Computed values

PET-OMat-S (machine-learned potential) gives monoclinic HgNaI₃ in C2/m a polycrystalline shear modulus in the Voigt-Reuss-Hill approximation of 3.84 GPa, an isotropic Young's modulus in the Voigt–Reuss–Hill (VRH) scheme of 10.24 GPa, a Poisson's ratio (Voigt–Reuss–Hill average) of 0.334, a longitudinal wave velocity of the polycrystalline aggregate of 1.812 km s⁻¹, a transverse sound velocity v_t of the polycrystalline aggregate of 0.904 km s⁻¹ and a Debye temperature from elastic wave velocities of 86.36 K.

r2SCAN meta-GGA gives SrCu4P2 in R-3m (on the lattice of BaCu4P2) a density of states within about 0.2 eV of the Fermi energy of 0.222 states/eV per atom.

HSE06 hybrid DFT gives AuCuInGaTe4 in I-4 a ΔH_f of -0.4 eV per atom.

PET-OMAD-S (machine-learned potential) gives orthorhombic Cu₄BaAs₂ in Cmmm (under 15 GPa pressure) a minimum optical phonon frequency ω_min at the Γ point (imaginary modes negative) of 44.80 cm-1.